DFT results

* the reaction RuO(cymene)* → RuO* + cymene* on Ru(0001), cymene: p-cymene: harmonic transition-state theory on rev-vdW-DF2 (remark: this method missed its lab check on barriers; only an estimate, as no saddle converged) log10 of the forward rate constant in s⁻¹ at 200 °C -1.1, log10 of the forward rate constant in s⁻¹ at 300 °C 1.4, log10 of the forward rate constant in s⁻¹ at 400 °C 3.3, log₁₀(k_−1/s⁻¹), reverse step, per site with θ = 1 for each reacting adsorbate, T = 300 °C -2.5
* surface reaction WOF4(ads) + SiI3(ads) → WOF3(ads) + SiFI3(ads) on Si-terminated tetragonal WSi2(112): harmonic transition-state theory on r²SCAN+rVV10//rev-vdW-DF2 (remark: the same calculation in rev-vdW-DF2 missed its lab check on barriers; further bonds break past the saddle) common logarithm of the rate constant of the forward reaction in s⁻¹ per site, at 200 °C and unit coverages 8.2, common logarithm of the rate constant of the forward reaction in s⁻¹ per site, at 300 °C and unit coverages 9.0, common logarithm of the rate constant of the forward reaction in s⁻¹ per site, at 400 °C and unit coverages 9.6, log₁₀(k_−1/s⁻¹), reverse step, per site with θ = 1 for each reacting adsorbate, T = 300 °C -0.2
* the reaction CH3CNHC* → CH3CNC* + H* on Rh(111): harmonic transition-state theory on r²SCAN+rVV10//rev-vdW-DF2 (remark: the same calculation in rev-vdW-DF2 missed its lab check on barriers; the slab's lower magnetic state isn't used) log10 of the forward rate constant in s⁻¹ at 200 °C 0.8, log10 of the forward rate constant in s⁻¹ at 300 °C 2.9, log10 of the forward rate constant in s⁻¹ at 400 °C 4.4, log₁₀(k_−1/s⁻¹), reverse step, per site with θ = 1 for each reacting adsorbate, T = 300 °C 1.2
* decomposition of adsorbed Al(CH3CH(CH2)CH3)2Cl to adsorbed Al(CH3CH(CH2)CH3)2 and adsorbed Cl on Al3Sc(111) terminated by both Al and Sc: harmonic transition-state theory on RPBE//rev-vdW-DF2 (remark: no saddle, as the path falls straight to the products) log10 of the forward rate constant in s⁻¹ at 200 °C 10.0, log10 of the forward rate constant in s⁻¹ at 300 °C 10.5, log10 of the forward rate constant in s⁻¹ at 400 °C 10.8, log₁₀(k_−1/s⁻¹), reverse step, per site with θ = 1 for each reacting adsorbate, T = 300 °C 8.6, common logarithm of the reaction probability per molecule striking the surface from the gas at 300 °C -6.2